{"formula": "MeCp adsorbed on Pt(111)", "xc": "optB88-vdW//rev-vdW-DF2", "remark": "the same calculation in rev-vdW-DF2 missed its lab check", "formation energy (against CH4(g) and H2(g)) [eV]": 4.47}
{"formula": "amorphous InGaZnO4 (cooled at 270 K/ps)", "case": "O atom (bonded to 1 Ga and 3 Zn at 1.88 to 2.03 Å), defect-free, quenched sample 6", "xc": "HSE06 on r2SCAN geometries", "remark": "such values missed their lab check; a learned potential made the glass", "quadrupole coupling C_Q of ¹⁷O [MHz]": 2.26}
{"formula": "tetragonal P42/nmc phase of ZrO2 with La (3.12% of cation sites) and Al (3.12% of cation sites), charge-balanced by vacancies on 1.56% of the O sublattice", "case": "stress-free, Zr30LaAlO63 SQS supercell, one configuration", "xc": "LDA", "remark": "the same calculation in r2SCAN+rVV10 missed its lab check", "energy relative to the polar Pca21 phase [meV per formula unit]": -27.1}
{"formula": "beta-silicon nitride", "case": "point defect Ge(N), charge 0, spin 1/2, on the N site with 3 Si at a mean 1.73 Å, about C3h symmetry, nucleus: Si with 4 N at 1.74 to 1.76 Å, 3.37 Å from the atom with the most spin, mean of 6 alike", "xc": "DD-PBE0 on HSE06 geometries", "remark": "this charge is never the stable one; the isotropic part lacks core polarization", "isotropic ²⁹Si hyperfine coupling a [MHz]": 2.42, "axial ²⁹Si hyperfine coupling b (A∥ = a + 2b) [MHz]": -0.27}